Within DFT (r2SCAN), Li interstitial at the a+c mixed threading dislocation core in hexagonal GaN [P63mc] (b = 1/3⟨11-23⟩, line direction [0001], slip plane (1-100), lowest-energy core found, one defect every 10.4 Å along the line) is found to have a nearest-neighbour distance of Li in the bulk, charge state +1 of 1.95 Å and a Löwdin partial charge of Li in the bulk for the +1 charge state of 0.83 e.

Interstitial Li at the 90° Shockley partial in Ge [Fd-3m] (Burgers vector 1/6⟨112⟩, line along ⟨110⟩, glide plane (111), core structure: glide set, with the double-period reconstruction, one defect per 16.1 Å of line) was studied in DFT (r2SCAN), where its shortest bond length of Li at the dislocation core in the +1 charge state equals 2.65 Å, its Loewdin partial charge of the lithium atom at the dislocation core, for overall defect charge +1 equals 0.75 e, its core-centre distance of the minimum-energy site, charge +1 equals 1.6 Å and its Voronoi excess volume, before segregation, of its most favourable core site at charge +1 equals 3.5 %.